DFT results

ordered ZnS0.4Se0.2Te0.4 [I-4m2]
functional: DSH
computed E_gap: 2.37 eV

ordered Al2Se1.5S1.5 [Cm], +1% [001] uniaxial strain
functional: evGW0@PBEsol
computed E_gap: 2.49 eV

L12 Pd3V
functional: optB88-vdW
remark: not the ground state
electronic DOS in a window of about ±0.2 eV centered on the Fermi energy: 1.228 states/eV per atom
mean Fermi velocity ⟨v_F⟩: 2.220 10⁵ m/s
electron spin polarization in an energy window around E_F: 86.49 %
largest on-site spin moment: 1.382 μB

InCuZnMgS4 [I-4]
functional: PET-OMat-S (machine-learned potential)
v_t (polycrystal): 2.600 km s⁻¹
Debye temperature Θ_D from the average sound velocity: 311.2 K

ordered ScTe0.5S0.5 [R3m], -1% equibiaxial strain in (11-20)
functional: PBEsol
mean Fermi velocity ⟨v_F⟩: 2.905 10⁵ m/s
elastic strain energy: 2.367 meV per atom
mean in-plane stress σ_∥ (positive = tensile): -1.888 GPa

CsSiTe3 [P-1]
functional: HSE06
ΔH_f: -0.55 eV/atom

Sc2SiGeO7 [Cm], -1.5% equibiaxial strain in (001)
functional: HSE06
computed E_gap: 6.54 eV

ordered TaSnS3.5Se0.5 [P3m1], -0.75% [11-20] uniaxial strain
functional: r2SCAN+D3(BJ)
electronic DOS in a window of about ±0.4 eV centered on the Fermi energy: 0.298 states/eV per atom
elastic strain energy: 0.489 meV per atom
uniaxial stress (tension positive): -1.032 GPa